Computed values

1. the aqueous cleavage of the Si-N bond of SiF3-NHSiH3 (a cluster model of silicon nitride) by HF with H3O⁺, 3 further explicit waters, etchant at 1 mol/L, its parts already together, associative path: PBE0-D3(BJ)/SMD//B3LYP-D4 (remark: this method missed its lab check) ΔG(separated reactants → reactant complex) at 25 °C 24.1 kJ/mol, relative Gibbs energy of intermediate 1 (adduct, 25 °C, separated reactants = 0) 27.6 kJ/mol, Gibbs energy ΔG of the 2nd intermediate (addition complex) relative to the infinitely separated reactants at 25 °C -22.2 kJ/mol
2. hydrolytic Si–N scission mediated by aqueous H3PO4 in a Si(NH2)2(OH)-N(SiH3)2 cluster representing silicon nitride, explicit solvation by 3 further H2O, 1 mol dm⁻³ etchant, by an associative mechanism: ωB97M-V/SMD//B3LYP-D4 (remark: this method missed its lab check) ΔG(separated reactants → reactant complex) at 25 °C 4.5 kJ/mol, activation free energy from the separated reactants to the first transition state (Si–O bond formation) at 25 °C 4.5 kJ/mol, relative Gibbs energy of intermediate 1 (adduct, 25 °C, separated reactants = 0) -27.2 kJ/mol, TS2 free energy referenced to the free reactants (H-transfer step, T = 25 °C) -5.0 kJ/mol, Gibbs energy ΔG of the 2nd intermediate (addition complex) relative to the infinitely separated reactants at 25 °C -51.3 kJ/mol, ΔG(isolated reactants → TS3) at 25 °C with the Si-O bond forming in TS3 -33.7 kJ/mol
3. Ge–H bond-breaking reaction of GeH(SiH3)(OH)–H, a cluster model for SiGe, with OH⁻(aq), explicit solvation by 3 further H2O, 1 mol dm⁻³ etchant, by an associative mechanism: DLPNO-CCSD(T)/CBS//B3LYP-D4 plus ωB97M-V/SMD solvation (remark: this method missed its lab check) ΔG(separated reactants → reactant complex) at 25 °C 12.0 kJ/mol, ΔG at 25 °C from the separated reactants to the first transition state (Ge–O bond formation with hydrogen transfer) 50.0 kJ/mol, relative Gibbs energy of intermediate 1 (adduct, 25 °C, separated reactants = 0) 42.3 kJ/mol, Gibbs free energy change at 25 °C from the separated reactants to the second intermediate, with the bond broken and a new group bonded to the central atom 96.0 kJ/mol, free energy of the H-transfer transition state TS3 relative to the isolated reactants at 25 °C 99.8 kJ/mol, relative Gibbs energy of the post-reaction complex (25 °C, separated reactants as zero) 4.0 kJ/mol
4. Si-N bond breaking in silicon oxynitride (modeled by the cluster Si(OSiH3)2(OH)-NHSiH3) by H2O with assistance from H3PO4 in aqueous solution, explicit solvation by 3 further H2O, 1 mol dm⁻³ etchant, by an associative mechanism: ωB97M-V/C-PCM//B3LYP-D4 (remark: this method missed its lab check) ΔG(separated reactants → reactant complex) at 25 °C 46.6 kJ/mol, activation free energy from the separated reactants to the first transition state (Si–O bond formation) at 25 °C 63.2 kJ/mol, relative Gibbs energy of intermediate 1 (adduct, 25 °C, separated reactants = 0) 41.5 kJ/mol, Gibbs energy ΔG of the 2nd intermediate (addition complex) relative to the infinitely separated reactants at 25 °C 41.9 kJ/mol, relative Gibbs energy of the post-reaction complex (25 °C, separated reactants as zero) -21.8 kJ/mol
5. aqueous cleavage of the Si-O bond of SiF3-OB(OH)3⁻ (a cluster model of borosilicate glass) by HF with H3O⁺, associative mechanism, 3 additional explicit waters, preformed etchant complex at 1 mol/L: LC-ωPBE-D3(BJ)/SMD//B3LYP-D4 (remark: this method missed its lab check) ΔG(separated reactants → reactant complex) at 25 °C -19.9 kJ/mol, ΔG at 25 °C from the separated reactants to the first transition state (Si–F bond formation with hydrogen transfer) 6.1 kJ/mol, relative Gibbs energy of intermediate 1 (adduct, 25 °C, separated reactants = 0) -37.5 kJ/mol, Gibbs energy ΔG of the 2nd intermediate (addition complex) relative to the infinitely separated reactants at 25 °C -22.2 kJ/mol, ΔG(isolated reactants → TS3) at 25 °C with the Si-O bond forming in TS3 -6.2 kJ/mol, G(INT3, adduct) − G(separated reactants) at 25 °C -42.0 kJ/mol
6. Ti–O bond cleavage in TiF3-OTi(OH)3 (a cluster model of TiO2) by HF together with H3O⁺ in aqueous solution, via initial addition of the incoming ligand to the metal, 1 M etchant as a preformed complex, 3 added explicit waters: r2SCAN-D4/SMD//B3LYP-D4 (remark: this method missed its lab check; includes the metal's uptake of water; the metal may hold too few waters; forms with a further bridge, which can be much lower, were left out) ΔG(separated reactants → reactant complex) at 25 °C -36.2 kJ/mol, ΔG at 25 °C from the separated reactants to the first transition state (Ti–F bond formation with hydrogen transfer) -23.1 kJ/mol, Gibbs free energy of the intermediate (bond intact, new non-water ligand on the metal) relative to the separated reactants at 25 °C -71.8 kJ/mol, G_rel(TS2) at 25 °C (Ti–O bond rupture, isolated reactants = 0) -21.5 kJ/mol, relative Gibbs energy of the post-reaction complex (25 °C, separated reactants as zero) -33.0 kJ/mol
7. aqueous cleavage of the Si-Cl bond of Si(SiH3)3-Cl (a cluster model of silicon after a halogen's etch) by HO2⁻ (keeping its O-O bond), explicit solvation by 3 further H2O, 1 mol dm⁻³ etchant, by an associative mechanism: r2SCAN-D4/SMD//B3LYP-D4 (remark: this method missed its lab check) ΔG(separated reactants → reactant complex) at 25 °C 36.0 kJ/mol, ΔG(INT) vs. separated reactants (adduct, 25 °C) 9.6 kJ/mol, free energy of the second transition state (Si–Cl bond breaking and hydrogen transfer) with respect to the isolated reactants at 25 °C 14.5 kJ/mol, relative Gibbs energy of the post-reaction complex (25 °C, separated reactants as zero) -58.8 kJ/mol
8. aqueous Ga-Sb scission with OH⁻ as the etching species (GaCl2(H2O)-SbH2 cluster for GaSb), 1 M etchant, +3 explicit H2O, hydrolytic cleavage: r2SCAN-D4/SMD//B3LYP-D4 (remark: this method missed its lab check; includes the metal's uptake of water; the metal may hold too few waters) ΔG(separated reactants → reactant complex) at 25 °C -61.6 kJ/mol, transition-state free energy at 25 °C for gallium–oxygen bond formation, gallium–antimony bond cleavage and 2 hydrogen transfers, referenced to infinitely separated reactants 93.6 kJ/mol, relative Gibbs energy of the post-reaction complex (25 °C, separated reactants as zero) -49.3 kJ/mol
9. Ga(OH)2(H2O)-AsH2 + H2O2 reaction in water (Ga–As bond oxidation, cluster model of GaAs), 2 additional explicit water molecules, 1 M etchant, stepwise oxidation: r2SCAN-D4/SMD//B3LYP-D4 (remark: this method missed its lab check; includes the metal's uptake of water; the metal may hold too few waters) ΔG(separated reactants → reactant complex) at 25 °C -12.6 kJ/mol, Gibbs energy of the first transition state relative to the separated reactants (As-O forms, O-O breaks and 2 H transfers, 25 °C) 47.7 kJ/mol, Gibbs energy of the intermediate relative to the separated reactants (with the bond whole and no new group other than water on the metal after the oxidant has split, 25 °C) -284.2 kJ/mol, Gibbs energy of the second transition state relative to the separated reactants (Ga-O forms and Ga-As breaks, 25 °C) -268.2 kJ/mol, relative Gibbs energy of the post-reaction complex (25 °C, separated reactants as zero) -316.1 kJ/mol
10. H3O⁺-assisted cleavage of the Si–N bond of Si(NH2)(OH)2-NH2 (a Si3N4 model cluster) by HF in water, associative mechanism, 3 additional explicit waters, preformed etchant complex at 1 mol/L: DLPNO-CCSD(T)/CBS//B3LYP-D4 plus ωB97M-V/SMD solvation (remark: this method missed its lab check) ΔG(separated reactants → reactant complex) at 25 °C -21.3 kJ/mol, activation free energy from the separated reactants to the first transition state (Si–O bond formation) at 25 °C -8.9 kJ/mol, relative Gibbs energy of intermediate 1 (adduct, 25 °C, separated reactants = 0) -35.9 kJ/mol, ΔG(TS2, 2 H transfers) vs. separated reactants at 25 °C -23.2 kJ/mol, Gibbs energy ΔG of the 2nd intermediate (addition complex) relative to the infinitely separated reactants at 25 °C -92.9 kJ/mol, Gibbs free energy of the third transition state (Si–F bond formation with 3 H transfers) relative to the separated reactants at 25 °C -45.0 kJ/mol
11. aqueous-phase reaction of OH⁻ with SiH(SiH3)2-SiH3 (Si cluster model) that breaks the Si-Si bond, explicit solvation by 3 further H2O, 1 mol dm⁻³ etchant, by an associative mechanism: ωB97M-V/SMD//B3LYP-D4 (remark: this method missed its lab check) ΔG(separated reactants → reactant complex) at 25 °C 33.9 kJ/mol, activation free energy from the separated reactants to the first transition state (Si–O bond formation) at 25 °C 50.6 kJ/mol, relative Gibbs energy of intermediate 1 (adduct, 25 °C, separated reactants = 0) 34.3 kJ/mol, G(TS2) − G(separated reactants) for the Si–Si bond-breaking step at 25 °C 63.8 kJ/mol, Gibbs free energy change at 25 °C from the separated reactants to the second intermediate, with the bond broken and a new group bonded to the central atom 44.6 kJ/mol, free energy of the H-transfer transition state TS3 relative to the isolated reactants at 25 °C 47.0 kJ/mol
12. aqueous cleavage of the Si-O bond of Si(OSi(OH)3)(OH)2-OSi(OH)3 (a cluster model of SiO2) by acid hydrolysis with H3O⁺, explicit solvation by 3 further H2O, 1 mol dm⁻³ etchant, by an associative mechanism: r2SCAN-D4/SMD//B3LYP-D4 (remark: this method missed its lab check; probably too high, as the hydronium must stay beside the bond) ΔG(separated reactants → reactant complex) at 25 °C 13.3 kJ/mol, activation free energy from the separated reactants to the first transition state (Si–O bond formation) at 25 °C 73.4 kJ/mol, ΔG(INT) vs. separated reactants (adduct, 25 °C) 67.2 kJ/mol, ΔG(TS2, Si–O cleavage + 2 H transfers) vs. separated reactants at 25 °C 75.3 kJ/mol, relative Gibbs energy of the post-reaction complex (25 °C, separated reactants as zero) 39.3 kJ/mol
13. F⁻-mediated Si–Si scission of Si(GeH3)2(OH)-SiH3 (a cluster representing SiGe) in aqueous medium, explicit solvation by 3 further H2O, 1 mol dm⁻³ etchant, by an associative mechanism: ωB97M-V/SMD//B3LYP-D4 (remark: this method missed its lab check) ΔG(separated reactants → reactant complex) at 25 °C 18.4 kJ/mol, activation free energy from the separated reactants to the first transition state (Si–F bond formation) at 25 °C 37.8 kJ/mol, relative Gibbs energy of intermediate 1 (adduct, 25 °C, separated reactants = 0) 28.1 kJ/mol, G(TS2) − G(separated reactants) for the Si–Si bond-breaking step at 25 °C 67.0 kJ/mol, Gibbs free energy change at 25 °C from the separated reactants to the second intermediate, with the bond broken and a new group bonded to the central atom 53.6 kJ/mol, relative Gibbs energy of the post-reaction complex (25 °C, separated reactants as zero) -58.3 kJ/mol
14. the aqueous cleavage of the Ge-H bond of GeH(GeH3)(OH)-H (a cluster model of germanium) by OH⁻, 3 further explicit waters, etchant at 1 mol/L, associative path: r2SCAN-D4/SMD//B3LYP-D4 (remark: this method missed its lab check) ΔG(separated reactants → reactant complex) at 25 °C 8.3 kJ/mol, ΔG at 25 °C from the separated reactants to the first transition state (Ge–O bond formation with hydrogen transfer) 33.9 kJ/mol, relative Gibbs energy of intermediate 1 (adduct, 25 °C, separated reactants = 0) 29.3 kJ/mol, G_rel(TS2) at 25 °C (Ge–H bond rupture, isolated reactants = 0) 104.5 kJ/mol, Gibbs free energy change at 25 °C from the separated reactants to the second intermediate, with the bond broken and a new group bonded to the central atom 78.1 kJ/mol, free energy of the H-transfer transition state TS3 relative to the isolated reactants at 25 °C 76.6 kJ/mol
15. reaction of H3PO4 with Sc(OH)2(H2O)–OSc(OH)2(H2O) (model compound for Sc2O3) that cleaves the Sc–O linkage in aqueous solution, explicit solvation by 3 further H2O, 1 mol dm⁻³ etchant, mechanism in which the metal first coordinates the new ligand: LC-ωPBE-D3(BJ)/SMD//B3LYP-D4 (remark: this method missed its lab check; includes the metal's uptake of water; the metal may hold too few waters; forms with a further bridge, which can be much lower, were left out) ΔG(separated reactants → reactant complex) at 25 °C -95.0 kJ/mol, activation free energy from the separated reactants to the first transition state (Sc–O bond formation) at 25 °C -91.0 kJ/mol, Gibbs free energy of the intermediate (bond intact, new non-water ligand on the metal) relative to the separated reactants at 25 °C -146.1 kJ/mol, G_rel(TS2) at 25 °C (Sc–O bond rupture, isolated reactants = 0) -92.7 kJ/mol, relative Gibbs energy of the post-reaction complex (25 °C, separated reactants as zero) -102.3 kJ/mol
16. the aqueous cleavage of the Si-Si bond of SiH2(OH)-SiH3 (a cluster model of silicon) by OH⁻, 3 further explicit waters, etchant at 1 mol/L, associative path: PBE0-D3(BJ)/SMD//B3LYP-D4 (remark: this method missed its lab check) ΔG(separated reactants → reactant complex) at 25 °C -10.8 kJ/mol, activation free energy from the separated reactants to the first transition state (Si–O bond formation) at 25 °C 42.2 kJ/mol, relative Gibbs energy of intermediate 1 (adduct, 25 °C, separated reactants = 0) 17.2 kJ/mol, G(TS2) − G(separated reactants) for the Si–Si bond-breaking step at 25 °C 25.0 kJ/mol, Gibbs free energy change at 25 °C from the separated reactants to the second intermediate, with the bond broken and a new group bonded to the central atom -7.9 kJ/mol, free energy of the H-transfer transition state TS3 relative to the isolated reactants at 25 °C -9.2 kJ/mol
17. neutral Si–N hydrolysis of Si(NH2)3-NHSiH3 (Si3N4 cluster model) in water, associative pathway in pure water, 3 extra explicit H2O: ωB97M-V/SMD//B3LYP-D4 (remark: this method missed its lab check) ΔG(separated reactants → reactant complex) at 25 °C 13.5 kJ/mol, activation free energy from the separated reactants to the first transition state (Si–O bond formation) at 25 °C 77.1 kJ/mol, relative Gibbs energy of intermediate 1 (adduct, 25 °C, separated reactants = 0) -5.3 kJ/mol, TS2 free energy referenced to the free reactants (H-transfer step, T = 25 °C) 39.0 kJ/mol, Gibbs energy ΔG of the 2nd intermediate (addition complex) relative to the infinitely separated reactants at 25 °C 31.9 kJ/mol, G(INT3, adduct) − G(separated reactants) at 25 °C 15.6 kJ/mol
18. the aqueous cleavage of the In-P bond of In(OH)2(H2O)-PH2 (a cluster model of InP) by acid hydrolysis with H3O⁺, 3 further explicit waters, etchant at 1 mol/L, hydrolysis: LC-ωPBE-D3(BJ)/SMD//B3LYP-D4 (remark: this method missed its lab check; includes the metal's uptake of water; the metal may hold too few waters) ΔG(separated reactants → reactant complex) at 25 °C -29.5 kJ/mol, Gibbs free energy change from the isolated reactants to the first transition state, which involves hydrogen transfer, at 25 °C 49.0 kJ/mol, G_INT − ΣG(isolated reactants) at 25 °C for the intact-bond intermediate with nothing new on the metal apart from water -8.9 kJ/mol, G_rel(TS2) at 25 °C (In–P bond rupture, isolated reactants = 0) 9.2 kJ/mol, relative Gibbs energy of the post-reaction complex (25 °C, separated reactants as zero) 1.4 kJ/mol
19. In–O bond cleavage in In(OH)F(H2O)-OIn(OH)2(H2O) (a cluster model of In2O3) by F⁻ in aqueous solution, explicit solvation by 3 further H2O, 1 mol dm⁻³ etchant, mechanism in which the metal first coordinates the new ligand: r2SCAN-D4/SMD//B3LYP-D4 (remark: this method missed its lab check; includes the metal's uptake of water; the metal may hold too few waters; forms with a further bridge, which can be much lower, were left out) ΔG(separated reactants → reactant complex) at 25 °C -55.0 kJ/mol, activation free energy from the separated reactants to the first transition state (In–F bond formation) at 25 °C -29.7 kJ/mol, Gibbs free energy of the intermediate (bond intact, new non-water ligand on the metal) relative to the separated reactants at 25 °C -66.2 kJ/mol, relative Gibbs energy of the post-reaction complex (25 °C, separated reactants as zero) -33.2 kJ/mol
20. acid hydrolysis reaction [B(OH)F2–F]⁻(aq) + H3O⁺(aq) (B–F cleavage), 3 more waters included explicitly, 1 mol dm⁻³ etchant, proceeds dissociatively: PBE0-D3(BJ)/SMD//B3LYP-D4 (remark: this method missed its lab check) ΔG(separated reactants → reactant complex) at 25 °C 7.4 kJ/mol, Gibbs energy of the first transition state relative to the separated reactants (B-F breaks and H transfer, 25 °C) 70.2 kJ/mol, Gibbs energy of the reaction intermediate referenced to the infinitely separated reactants (after bond scission, with no group in its place, 25 °C) 67.8 kJ/mol, relative Gibbs energy of the post-reaction complex (25 °C, separated reactants as zero) 27.4 kJ/mol
21. Si-N cleavage reaction in the SiN_x wet etch by aqueous H3PO4 (model cluster Si(NHSiH3)F2-NHSiH3), explicit solvation by 3 further H2O, 1 mol dm⁻³ etchant, by an associative mechanism: PBE0-D3(BJ)/SMD//B3LYP-D4 (remark: this method missed its lab check) ΔG(separated reactants → reactant complex) at 25 °C 26.7 kJ/mol, activation free energy from the separated reactants to the first transition state (Si–O bond formation) at 25 °C 34.3 kJ/mol, relative Gibbs energy of intermediate 1 (adduct, 25 °C, separated reactants = 0) 29.0 kJ/mol, ΔG(TS2, 2 H transfers) vs. separated reactants at 25 °C 27.3 kJ/mol, Gibbs energy ΔG of the 2nd intermediate (addition complex) relative to the infinitely separated reactants at 25 °C -2.5 kJ/mol, ΔG(separated reactants → Si-N cleavage TS3) at 25 °C 13.3 kJ/mol
22. the aqueous cleavage of the Si-N bond of Si(OH)3-NH2 (a cluster model of silicon nitride) by water (helped by H2PO4⁻), 3 further explicit waters, etchant at 1 mol/L, associative path: PBE0-D3(BJ)/SMD//B3LYP-D4 (remark: this method missed its lab check) ΔG(separated reactants → reactant complex) at 25 °C 0.1 kJ/mol, G_rel of the 1st TS (Si–O formation with 2-fold H transfer, 25 °C, separated reactants as reference) 16.7 kJ/mol, ΔG(INT) vs. separated reactants (adduct, 25 °C) -13.1 kJ/mol, G_rel(TS2) at 25 °C (Si–N bond rupture, isolated reactants = 0) 3.7 kJ/mol, relative Gibbs energy of the post-reaction complex (25 °C, separated reactants as zero) -63.3 kJ/mol
23. aqueous cleavage of the Si-Si bond of Si(OSiH3)(SiH3)2-SiH3 (a cluster model of silicon under its native oxide) by F⁻, explicit solvation by 3 further H2O, 1 mol dm⁻³ etchant, by an associative mechanism: ωB97M-V/SMD//B3LYP-D4 (remark: this method missed its lab check) ΔG(separated reactants → reactant complex) at 25 °C 23.2 kJ/mol, activation free energy from the separated reactants to the first transition state (Si–F bond formation) at 25 °C 49.6 kJ/mol, relative Gibbs energy of intermediate 1 (adduct, 25 °C, separated reactants = 0) 33.9 kJ/mol, Gibbs free energy change at 25 °C from the separated reactants to the second intermediate, with the bond broken and a new group bonded to the central atom 62.9 kJ/mol, relative free energy of TS3 (2 H transfers, 25 °C, isolated reactants = 0) 87.9 kJ/mol, relative Gibbs energy of the post-reaction complex (25 °C, separated reactants as zero) -61.9 kJ/mol
24. the aqueous cleavage of the Si-F bond of Si(OSiH3)3-F (a cluster model of fluorinated SiO2) by water (helped by F⁻), 3 further explicit waters, etchant at 1 mol/L, associative path: PBE0-D3(BJ)/SMD//B3LYP-D4 (remark: this method missed its lab check) ΔG(separated reactants → reactant complex) at 25 °C 27.0 kJ/mol, activation free energy from the separated reactants to the first transition state (Si–O bond formation) at 25 °C 55.9 kJ/mol, relative Gibbs energy of intermediate 1 (adduct, 25 °C, separated reactants = 0) 38.6 kJ/mol, ΔG(TS2, 2 H transfers) vs. separated reactants at 25 °C 45.9 kJ/mol, Gibbs energy ΔG of the 2nd intermediate (addition complex) relative to the infinitely separated reactants at 25 °C 38.6 kJ/mol, ΔG(separated reactants → Si-F cleavage TS3) at 25 °C 57.7 kJ/mol